{"compound": "amorphous InGaZnO4 generated with a cooling rate of 3 K/ps", "system": "O atom (neighbours Ga at 1.86 Å (which has 4 O), Ga at 1.88 Å (4 O), Ga at 1.88 Å (4 O)), quenched, defect-free, sample ID 3", "method": "HSE06 ΔSCF on r2SCAN geometries", "remark": "not checked against measurements; a learned potential made the glass", "O 1s binding energy relative to the average for oxygen in the defect-free film [eV]": 0.99}
{"compound": "amorphous ternary oxide containing gallium and zinc in a mole ratio of 2 to 1", "system": "O atom (of a hydroxyl; neighbours Ga at 1.89 Å (which has 4 O), Ga at 1.89 Å (4 O); H at 1.048 Å; 1.05 Å from the defect) at interstitial H (charge +1; as a hydroxyl; nearest metals Ga at 2.2 Å, Ga at 2.3 Å, Ga at 2.6 Å, Ga at 2.8 Å and Ga at 3.4 Å)", "method": "HSE06 ΔSCF on r2SCAN geometries", "remark": "a learned potential made the glass; without the cell's charged background, about 0.2 eV higher per unit of positive charge", "O 1s binding energy relative to the average for oxygen in the defect-free film [eV]": 0.95}
{"compound": "amorphous SiO2 with 4.1 OH per nm²", "system": "O atom (in a molecule with no bond to the surface; bonded to H and C; donating an H bond to O) of intact adsorbed CF3COOH, coverage 0.69 per nm²", "method": "r2SCAN ΔSCF on r2SCAN+rVV10 geometries", "remark": "not checked against measurements; one small patch, and a learned potential made the glass; the surface is metastable, as it has a lower form", "O 1s binding energy shift relative to O bonded to H and C in gas-phase CF3COOH [eV]": -1.25, "initial-state part of the O 1s shift (relative to O bonded to H and C in gaseous CF3COOH) [eV]": -0.12, "final-state (screening) part of the O 1s shift (relative to O bonded to H and C in gaseous CF3COOH) [eV]": -1.13}
{"compound": "amorphous In-Ga-Zn-O (In:Ga:Zn = 3:1:2)", "system": "O atom (of a hydroxyl; neighbours Ga at 1.89 Å (which has 4 O), In at 2.13 Å (5 O); H at 0.977 Å; 0.98 Å from the defect) at interstitial H (charge -1; as a hydroxyl; nearest metals Ga at 2.4 Å, In at 2.6 Å, In at 2.7 Å, Zn at 3.3 Å and In at 3.6 Å)", "method": "HSE06 ΔSCF on r2SCAN geometries", "remark": "a learned potential made the glass; it may ionize in a larger cell; metals trap two of the electrons, and in HSE06 such forms are almost never as stable as charge +1; without the cell's charged background, about 0.2 eV higher per unit of positive charge", "O 1s binding energy relative to the average for oxygen in the defect-free film [eV]": 1.56}